formula	system	theory	remark	result
the gas-phase reaction VCl2 → VCl + Cl	-	ωB97M(2)//PBE0-D3(BJ)	-	bond dissociation enthalpy, ΔH_298 469.9 kJ/mol
methylated amorphous SiO2 as a model for SiOCH, with 2.8 Si–CH3 nm⁻² and 1.4 OH nm⁻²	H2 adsorbed on a full inhibitor layer of hexafluoroacetylacetone (enol) (bound by Hhfac + OH* → C5HO2F6* + H2O; 0.7 per nm²), cell footprint 1.45 nm²	r²SCAN+rVV10	one patch of a glass that a learned potential made; the slab may have a lower form	supercell dipole moment change due to adsorption, positive when the positive end points to the vacuum 0.00 e Å; shift in the adsorption energy due to zero-point vibrations 0.04 eV; ΔS_ads^harm at 250 °C, 1 bar -61 J/(mol K)
PCl3 adsorbate on a clean CoSi2(111) substrate ending in a Si/Co/Si trilayer	0.91 intact molecules per nm²	rev-vdW-DF2	not checked against measurements; at best metastable, as a reacted form is lower in r2SCAN+rVV10	adsorption energy E_ads (negative = exothermic) -1.41 eV
amorphous 1:4:1 indium-gallium-zinc oxide	Ga atom (with a share of the trapped electrons; neighbours O at 1.85, 1.85 and 1.97 Å; nearest metal Ga at 2.51 Å; 1.62 Å from the defect) at an O vacancy (charge 0; the missing O was bonded to 3 Ga; nearest metals Ga at 1.4 Å, Ga at 1.6 Å, Ga at 2.1 Å, Ga at 2.8 Å and Ga at 3.4 Å)	DFT-r2SCAN	such values missed their lab check; a learned potential made the glass	⁷¹Ga C_Q 25.6 MHz; EFG asymmetry parameter η 0.68